First-principles data

With r²SCAN, we obtain for a neutral missing nitrogen atom (v_N) in CaAsN (P21/m, No. 11) (48-atom supercell) an average nearest-neighbor outward relaxation at the defect site of -0.146 Å and a largest displacement magnitude among host-lattice atoms of 0.172 Å.

Calculations on a (11-20)-oriented GdZnPO surface (R-3m, No. 166) (d_slab = 5.8 Å) with r²SCAN yield a magnetic moment per atom of 1.75 μB per atom.

With r2SCAN+SOC, we obtain for iridium on the nickel site (Ir_Ni) in Cu3Au-type Ni3Sn (doped with 4.17% iridium) a N(E) within ~0.4 eV of EF of 0.789 states/eV per atom.

With PBEsol, we obtain for a (11-20)-oriented KIrSe2 surface (R-3m, No. 166) (d_slab = 9.7 Å) a VBM depth below vacuum of 3.57 eV.

Calculations on a neutral missing germanium atom (v_Ge) (site 2 of 2) in Mo12PtGe3 (Pmmm, No. 47) (32-atom supercell) with mTASK yield a N(E) within ~0.4 eV of EF of 0.510 states/eV per atom.

Calculations on the neutral oxygen interstitial (O_i) in GaAl3N3P (Cm, No. 8) (32 atoms per supercell, pure elements as reference) with PBEsol yield a formation energy E_f of -1.34 eV.

Calculations on a neutral missing zinc atom (v_Zn) (11-fold site) in SrAu4Zn6 (P-6m2, No. 187) (33 atoms per supercell, pure elements as reference) with PBEsol yield a formation energy E_f of 0.94 eV.

Calculations on a neutral Ca vacancy (site 1 of 3) in Ca5Pd2Ge (Fmmm) (32-atom cell) with r²SCAN yield a N(E) within ~0.4 eV of EF of 0.458 states/eV per atom.